Calculated properties

We ran SevenNet-0 (machine-learned potential) on the Ti-Ni compound TiNi₂ [Cmcm, orthorhombic] (under uniaxial strain of +2% in the [010] direction) and found that its strain energy Es is 2.375 meV per atom and its uniaxial normal stress (compression negative) is 3.059 GPa. When magnesium mercury zinc sulfide (MgHgZn₂S₄) [R3m, rhombohedral] (ε_biax = -1.2% in the (0001) plane) is calculated with GGA-PBEsol, the strain energy Es is 2.236 meV per atom and the average in-plane stress (σxx + σyy)/2 (tensile > 0) is -1.404 GPa. When 2-MnP4 [P-1] (+1% biaxial strain in the (010) plane) is calculated with GGA-PBEsol, the strain energy Es is 3.575 meV per atom and the average in-plane stress (σxx + σyy)/2 (tensile > 0) is 3.954 GPa. When wurtzite BAs [P63mc] (-0.5% biaxial strain in the (10-10) plane) is calculated with GGA-PBEsol, the strain energy Es is 0.824 meV per atom and the average in-plane stress (σxx + σyy)/2 (tensile > 0) is -1.892 GPa. We ran GGA-PBEsol on rubidium indium bismuth iodide (Rb₂InBiI₆) [R3̄, rhombohedral] (ε_biax = -3.6% in the (112̄0) plane) and found that its strain energy Es is 6.293 meV per atom and its average in-plane stress (σxx + σyy)/2 (tensile > 0) is -0.633 GPa. When rubidium sodium indium fluoride (Rb₂NaInF₆) [I4/m, tetragonal] (ε_biax = +2.4% in the (110) plane) is calculated with r²SCAN (remark: doubtful), the strain energy Es is 5.099 meV per atom and the average in-plane stress (σxx + σyy)/2 (tensile > 0) is 1.964 GPa. We ran Hartree-Fock on Hg₂Zn₃Se₄Te [R3m, rhombohedral] (ε_biax = +1% in the (0001) plane) and found that its strain energy Es is 1.852 meV per atom and its average in-plane stress (σxx + σyy)/2 (tensile > 0) is 0.997 GPa. When Ga₂AlPAs₂ [I4̄m2, tetragonal] (ε_biax = +0.8% in the (001) plane) is calculated with DFT-LDA, the strain energy Es is 1.033 meV per atom and the average in-plane stress (σxx + σyy)/2 (tensile > 0) is 0.976 GPa. When chalcostibite CuSbS₂ [Pnma, orthorhombic] (under uniaxial strain of -1.5% in the [100] direction) is calculated with PET-MAD-S 1.6 (machine-learned potential), the strain energy Es is 1.409 meV per atom and the uniaxial normal stress (compression negative) is -1.444 GPa. When potassium calcium bismuth arsenide (K₂Ca₂BiAs) [P4mm, tetragonal] (ε_biax = -0.75% in the (001) plane) is calculated with r²SCAN, the strain energy Es is 0.446 meV per atom and the average in-plane stress (σxx + σyy)/2 (tensile > 0) is -0.265 GPa. When tungsten molybdenum selenide (WMo₃Se₈) [P6̄m2, hexagonal] (under uniaxial strain of -1.5% in the [112̄0] direction) is calculated with r²SCAN+D3(BJ), the strain energy Es is 2.693 meV per atom and the uniaxial normal stress (compression negative) is -2.856 GPa. We ran r²SCAN+SOC on rubidium palladium sulfide (Rb₂PdS₂) [Immm, orthorhombic] (under uniaxial strain of +0.5% in the [100] direction) and found that its strain energy Es is 0.189 meV per atom and its uniaxial normal stress (compression negative) is 0.458 GPa. When Cu2Al3 [P-3m1] (+1.2% shear strain between [11-20] and [0001]) is calculated with EAM (force field), the strain energy Es is 0.645 meV per atom and the shear stress is 1.256 GPa. When Ca4Po3Te [Pm-3m] (+3.6% biaxial strain in the (001) plane, other dimensions held) is calculated with PET-MAD-S 1.6 (machine-learned potential), the strain energy Es is 24.20 meV per atom and the average in-plane stress (σxx + σyy)/2 (tensile > 0) is 2.855 GPa. When rock-salt SrO [Fm-3m] (-2.4% uniaxial strain along [111], other dimensions held) is calculated with PET-MAD-S 1.6 (machine-learned potential), the strain energy Es is 5.148 meV per atom and the uniaxial normal stress (compression negative) is -3.961 GPa. We ran AM05 on GaAlB2Sb4 [Pmm2] (+3% biaxial strain in the (001) plane) and found that its strain energy Es is 14.95 meV per atom and its average in-plane stress (σxx + σyy)/2 (tensile > 0) is 3.334 GPa. We ran Stillinger-Weber (force field) on Cd₂HgSeTe₂ [Cm, monoclinic] (under +2.25% shear between [001] and [010]) and found that its strain energy Es is 1.222 meV per atom and its shear stress is 0.545 GPa. We ran PET-OMAD-S (machine-learned potential) on the Ni-Al compound NiAl₃ [C2/m, monoclinic] (under uniaxial strain of +2% in the [100] direction) and found that its strain energy Es is 0.794 meV per atom and its uniaxial normal stress (compression negative) is 0.838 GPa. When AlBAs₂ [P4̄m2, tetragonal] (ε_biax = +0.5% in the (001) plane) is calculated with PET-OMAD-S+D3(BJ) (machine-learned potential), the strain energy Es is 0.417 meV per atom and the average in-plane stress (σxx + σyy)/2 (tensile > 0) is 0.758 GPa. We ran GGA-PBEsol on CsAgPo [P4/nmm, tetragonal] (ε_biax = +2% in the (001) plane) and found that its strain energy Es is 2.630 meV per atom and its average in-plane stress (σxx + σyy)/2 (tensile > 0) is 0.594 GPa. When M'-YTaO₄ [P2/c, monoclinic] (ε_biax = +2% in the (100) plane) is calculated with r²SCAN, the strain energy Es is 8.110 meV per atom and the average in-plane stress (σxx + σyy)/2 (tensile > 0) is 5.092 GPa. When 2H-GaS (under uniaxial strain of -1.5% in the [0001] direction) is calculated with rev-vdW-DF2, the strain energy Es is 0.773 meV per atom and the uniaxial normal stress (compression negative) is -0.515 GPa. We ran r²SCAN on Na2Pb2S3 [C2/m] (+1.5% uniaxial strain along [001], other dimensions held) and found that its strain energy Es is 0.719 meV per atom and its uniaxial normal stress (compression negative) is 0.534 GPa. When Ag₂ScBO₄ [I4̄, tetragonal] (under +2.4% shear between [100] and [001]) is calculated with GGA-PBEsol, the strain energy Es is 0.127 meV per atom and the shear stress is 0.199 GPa.